DFT results

PBEsol on HSE06 bands with spin–orbit coupling predicts that GaAlP2 (#115) has a hole mobility at 300 K (in the basal plane) of 135.3 cm²/(V s), a hole mobility at 300 K (along c) of 128.2 cm²/(V s), a hole mobility at 300 K (in the strained plane, on average) of 135.3 cm²/(V s) and a hole mobility at 300 K (normal to the strained plane) of 128.2 cm²/(V s).
Measurements on AlP (sphalerite, F-43m) find a band gap of 2.5 eV (298 K). DFT-PBE predicts that wurtzite AlP (#186) has a computed band gap of 1.95 eV.
Experiment gives NbB2 (P6/mmm) at ambient pressure a Debye temperature of 617 K (calorimetric, low temperature, acoustic modes only convention, low-temperature heat capacity). PET-OMAD-S (machine-learned potential) gives AlB2-type NbB2 (under 6 GPa) an elastic constant C44 of 236.7 GPa, a Poisson's ratio (Hill average) of 0.190, a longitudinal speed of sound in a polycrystal of 8.634 km/s, a transverse speed of sound in a polycrystal of 5.343 km/s and an elastic Debye temperature of 846.6 K.
DFT-PBE gives InAl2As2Sb (I-4m2) a volume of 27.8 Å³ per atom.
Vashishta (force field) predicts that zinc-blende InP (F-43m) (-0.5% uniaxial strain along [111]) has an energy relative to the unstrained cell of 0.187 meV/atom and a uniaxial stress, positive in tension of -0.472 GPa.
DFT (LDA) gives ZrMoNb2N4 (P-6m2) (remark: doubtful: it includes the strain energy of another functional's geometry) a formation energy of -1.43 eV per atom.
DFT-PBEsol gives LiF (#225) (-0.5% (111) biaxial strain) an electron effective mass of 0.89 electron masses.
PET-OMAD-S (machine-learned potential) predicts that MgZnO2 (R-3m) has a volume of 9.5 Å³ per atom.
PET-OMAD-S (machine-learned potential) gives InGaSb2N4 (#82) a formation energy of 0.38 eV per atom.
DFT-PBEsol predicts that VWSi (#216) has a volume of 16.7 Å³ per atom.
DFT-PBEsol gives rocksalt LaSb (#225) (remark: doubtful) an electron-phonon coupling constant λ of 0.080 and an electrons' mean free path at 300 K of 27.42 nm.
DFT-PBEsol gives ScNi2Sn (Fm-3m) (on the lattice of ScNi2Ga) a mean distance to the nearest neighbour of 2.581 Å and a mean distance from the Sn site to its 8 nearest neighbours of 2.581 Å.